Task: estimate the PW6B95-D3(BJ)//ωB97X-D3(BJ) result for the post-reaction complex of the ligand exchange TaCl₅ + GeH₄ → TaHCl₄ + GeH₃Cl in the gas phase (S = 0) (remark: not checked against measurements).
Answer: ΔH(298 K) relative to separated reactants 32.9 kJ mol⁻¹

Q: What does RPBE at r²SCAN's lattice give for a vacancy–H defect pair (v_Ga–Hᵢ) in cubic GaP (charge -2, C3v symmetry, local vibrational mode: the 2nd highest of 3, a bend or wag of H across its bond to P, 2-fold degenerate)?
A: The vibrational wavenumber in the harmonic approximation using a cell with 64 sites and a single k point is 581 cm⁻¹.

Q: What does r²SCAN+rVV10 give for a free-standing (010) film of 6 cation layers cut from polar orthorhombic (Pca21) ZrO2 (polar axis c, 2×1 cell, bare, doped with 2 Y for Zr and 1 O vacancy per 54 Å² cell, dopants in the outermost cation layer) (remark: not checked against measurements; the k-mesh can miss a band edge)?
A: The ionisation energy at the face closer to the dopants is 6.47 eV, the ionization energy (IE) on the side opposite the dopants is 7.99 eV, the χ (dopant-side surface) is 2.57 eV, the EEA at the face opposite the dopant side is 4.09 eV and the computed VBM–CBM gap (counting any surface states) is 3.90 eV.

Q: What does harmonic transition-state theory on rev-vdW-DF2 give for CH₃CH(CH₃)OH* dissociation into CH₃CH(CH₃)O* + H* on the Ru(0001) surface at an acac coverage of 2.5 nm⁻² (1.59 nm² cell, acac: acetylacetonate) (remark: this method missed its lab check on clean surfaces' barriers; the barrier may be too high, as the path starts above the reactants' lowest state; any barrier to entering the layer is left out; may be too fast, as any rise to the separated fragments isn't counted)?
A: The log₁₀ of the reaction probability per gas-surface collision at 300 °C, without blocking by the layer is -3.4.

Q: What does r²SCAN ΔSCF give for an O atom (bonded to 1 B at 1.37 Å and 1 Al at 1.77 Å with an angle of 119°; bonded to the added B; 2.5 Å into the amorphous Al2O3 from the electrode's outer plane) at interstitial B (1.2 Å outside the electrode's outer plane) in a stack of Mo(110)/a-Al₂O₃/Mo(110) (+6.2 O/nm²) (remark: atoms' shifts narrowly missed their lab check; one small model of the interface; the stack has a lower, rebuilt form; includes a wider rearrangement of the stack; atoms move off their sites; the shift's zero is unsure by a few tenths of an eV)?
A: The O 1s binding energy shift with respect to the average in defect-free amorphous Al₂O₃ at 3–5.5 Å from the metal is -0.63 eV.

Task: estimate the r²SCAN on r²SCAN+rVV10 geometries result for a C atom (bonded to H and 2 C, and to Ge of the surface; one of 2 alike) of intact adsorbed benzene on clean Ge(100)-p(2×2) surface with asymmetric dimers (at a coverage of 0.78/nm²).
Answer: ground-state partial charge on C from Bader analysis -0.20 e, final-state partial charge on C from Bader analysis, including the charge of the core hole -1.20 e, core-hole-induced increase in the adsorbate's Bader electron count (overestimates CT) 0.56 and range of initial-state C 1s core-level shifts among like atoms (max − min) 0.07 eV

Task: estimate the r²SCAN+rVV10//rev-vdW-DF2 result for the reaction H2* → 2 H* on Mo(110) precovered with 1.7 PhMe per nm² (1.75 nm² cell) (remark: the same calculation in rev-vdW-DF2 missed its lab check on clean surfaces' barriers; the search may have missed a lower arrangement of the layer).
Answer: transition-state energy relative to the adsorbed reactant 0.00 eV, reverse activation energy relative to the separately adsorbed products 1.20 eV and apparent activation energy relative to the gas-phase reactant -0.43 eV

Q: What does HSE06 on r²SCAN+rVV10 geometries give for layered hexagonal phase of AlN with hafnium on 6.25% of the cation sites and a compensating cation-vacancy concentration of 2.08% of those sites, constrained to stay flat (pinned to the wurtzite polymorph's (0001) surface mesh, biaxial in-plane strain of -3%, cation disorder from a single Al₄₄Hf₃N₄₈ SQS) (remark: not checked against measurements)?
A: The highest occupied eigenvalue with the wurtzite film's set to zero (anion alignment) is -0.15 eV and the conduction band minimum relative to that of the wurtzite film, aligned at the anions is -0.05 eV.